CsIr2GeSb [I4mm] was studied in r2SCAN, where its net spin moment equals 0.00 Bohr magnetons per atom.